{"compound": "Ba3Al2MoO8", "space_group": "P-3m1, No. 164", "method": "r2SCAN+U", "density [g/cm³]": 5.56}